We ran the study of a defect (r2SCAN+rVV10, against HSE06's band edges) on the Sb(Te) defect in LiNaTe in Pnma, #62 and found that its ΔE_f of the defect at midgap under optimal growth conditions for its formation is 0.28 eV.
When the Li(Be) defect in wurtzite beryllium monosulfide is calculated with the study of a defect (r2SCAN+rVV10, against HSE06's band edges, with one trapped carrier's self-interaction removed), the ΔE_f of the defect at midgap under optimal growth conditions for its formation is -0.13 eV.
We ran the study of a defect (r2SCAN+rVV10, against HSE06's band edges) on the H(i) defect in Ga3Si4S3 in P3m1, #156 and found that its ΔE_f of the defect at midgap under optimal growth conditions for its formation is 1.51 eV.
We ran the study of a defect (r2SCAN+rVV10, against HSE06's band edges) on the H(i) defect in SnYO2F in P4/nmm, #129 and found that its ΔE_f of the defect at midgap under optimal growth conditions for its formation is 1.59 eV.
We ran the study of a defect (r2SCAN+rVV10, against HSE06's band edges, with one trapped carrier's self-interaction removed) on the Zn(In) defect in ordered CdIn1.2Al0.8S4 in I-4, #82 and found that its ΔE_f of the defect at midgap under optimal growth conditions for its formation is 0.57 eV.
We ran the study of a defect (r2SCAN+rVV10, against HSE06's band edges) on Si on P's site in BPH in Cm and found that its ΔE_f of the defect at midgap under optimal growth conditions for its formation is 0.27 eV.
When the K(Ba) defect in NbIrBa2O6 in Fm-3m, #225 is calculated with the study of a defect (r2SCAN, against HSE06's band edges), the ΔE_f of the defect at midgap under optimal growth conditions for its formation is -0.75 eV.
When the Sn(In) defect in In2CdSiP4 in I-4, #82 is calculated with the study of a defect (r2SCAN, against HSE06's band edges, with one trapped carrier's self-interaction removed), the ΔE_f of the defect at midgap under optimal growth conditions for its formation is 0.20 eV.
When B on Si's site in LaGaSi5N8 in Cm is calculated with the study of a defect (r2SCAN, against HSE06's band edges), the ΔE_f of the defect at midgap under optimal growth conditions for its formation is 1.12 eV.
We ran the study of a defect (r2SCAN, against HSE06's band edges, with one trapped carrier's self-interaction removed) on the Ag(i) defect in zinc aluminate spinel and found that its ΔE_f of the defect at midgap under optimal growth conditions for its formation is 6.44 eV and its silver interstitial defect formation energy relative to the pure element, with the Fermi level at midgap is 6.44 eV.
When the Si(P) defect in Al2KPSe2 in P-4m2, #115 is calculated with the study of a defect (r2SCAN, against HSE06's band edges), the ΔE_f of the defect at midgap under optimal growth conditions for its formation is 0.98 eV.
We ran the study of a defect (r2SCAN, against HSE06's band edges) on interstitial H in CuBe2GaTe4 in I-4 and found that its ΔE_f of the defect at midgap under optimal growth conditions for its formation is 2.10 eV.
When the Ge(As) defect in SnInMgAs3 in Imm2, #44 is calculated with the study of a defect (r2SCAN+rVV10, against HSE06's band edges), the ΔE_f of the defect at midgap under optimal growth conditions for its formation is 0.80 eV.
When interstitial F in GaTaO4 in Pbcn is calculated with the study of a defect (r2SCAN, against HSE06's band edges), the ΔE_f of the defect at midgap under optimal growth conditions for its formation is 3.74 eV and the fluorine interstitial defect formation energy relative to the pure element, with the Fermi level at midgap is 0.86 eV.
When As on Se's site in BiW2Se3SBr2Cl in P-1 is calculated with the study of a defect (r2SCAN+rVV10, against HSE06's band edges), the ΔE_f of the defect at midgap under optimal growth conditions for its formation is 0.31 eV.
We ran the study of a defect (r2SCAN, against HSE06's band edges) on the Fe(B) defect in CuSi2BN4 in Pmn21, #31 and found that its ΔE_f of the defect at midgap under optimal growth conditions for its formation is 0.88 eV.
We ran the study of a defect (r2SCAN, against HSE06's band edges, with one trapped carrier's self-interaction removed) on Sb on Te's site in MgZnTe2 in Pna21 and found that its ΔE_f of the defect at midgap under optimal growth conditions for its formation is 0.58 eV.
When the Si(Al) defect in Al2InAs3 in Cmc21, #36 is calculated with the study of a defect (r2SCAN+rVV10, against HSE06's band edges), the ΔE_f of the defect at midgap under optimal growth conditions for its formation is 0.49 eV.
When As on Se's site in SiSe2 in I-42d is calculated with the study of a defect (r2SCAN, against HSE06's band edges), the ΔE_f of the defect at midgap under optimal growth conditions for its formation is 0.99 eV.
We ran the study of a defect (r2SCAN+rVV10, against HSE06's band edges) on the N(C) defect in 3C-carborundum and found that its ΔE_f of the defect at midgap under optimal growth conditions for its formation is -0.26 eV.
We ran the study of a defect (r2SCAN, against HSE06's band edges) on the P(S) defect in Al6Zn2Cu3Li3SeS13 in P1, #1 and found that its ΔE_f of the defect at midgap under optimal growth conditions for its formation is 0.70 eV.
We ran the study of a defect (r2SCAN, against HSE06's band edges) on the H(i) defect in GaNaSiO4 in R3, #146 and found that its ΔE_f of the defect at midgap under optimal growth conditions for its formation is 0.68 eV.
We ran the study of a defect (r2SCAN, against HSE06's band edges) on the P(S) defect in Al2PdBa2Si3S12 in I4/mcm, #140 and found that its ΔE_f of the defect at midgap under optimal growth conditions for its formation is 2.36 eV, its E_peak of the acceptor emission is 1.18 eV and its classical capture barrier height in the configuration coordinate diagram is 0.73 eV.
We ran the study of a defect (r2SCAN, against HSE06's band edges) on O vacancy in Tl2SrO4 in Pnma and found that its ΔE_f of the defect at midgap under optimal growth conditions for its formation is -0.98 eV.
When interstitial H in SnNb2O6 in C2/c is calculated with the study of a defect (r2SCAN, against HSE06's band edges, with one trapped carrier's self-interaction removed), the ΔE_f of the defect at midgap under optimal growth conditions for its formation is 0.74 eV.
We ran the study of a defect (r2SCAN, against HSE06's band edges) on the Ni(i) defect in double perovskite calcium magnesium tungstate and found that its ΔE_f of the defect at midgap under optimal growth conditions for its formation is 2.02 eV and its nickel interstitial defect formation energy relative to the pure element, with the Fermi level at midgap is 2.02 eV.
When the H(i) defect in BeCu2SiTe4 in Pc, #7 is calculated with the study of a defect (r2SCAN+rVV10, against HSE06's band edges), the ΔE_f of the defect at midgap under optimal growth conditions for its formation is 1.42 eV.
We ran the study of a defect (r2SCAN, against HSE06's band edges) on the Au(i) defect in alpha-tristrontium phosphate in R-3m, #166 and found that its ΔE_f of the defect at midgap under optimal growth conditions for its formation is 5.80 eV and its gold interstitial defect formation energy relative to the pure element, with the Fermi level at midgap is 5.80 eV.
When Ge on P's site in GePBr in Pnma is calculated with the study of a defect (r2SCAN+rVV10, against HSE06's band edges), the ΔE_f of the defect at midgap under optimal growth conditions for its formation is 1.18 eV.
We ran the study of a defect (r2SCAN+rVV10, against HSE06's band edges) on N on O's site in SnWO4 in P21/c and found that its ΔE_f of the defect at midgap under optimal growth conditions for its formation is 1.41 eV.
When the Pb(Bi) defect in Bi4Sb3Cl21 in R3, #146 is calculated with the study of a defect (r2SCAN+rVV10, against HSE06's band edges), the ΔE_f of the defect at midgap under optimal growth conditions for its formation is -0.11 eV.
When the Mg(Sc) defect in zircon-type scandium orthovanadate is calculated with the study of a defect (r2SCAN, against HSE06's band edges), the ΔE_f of the defect at midgap under optimal growth conditions for its formation is 1.07 eV.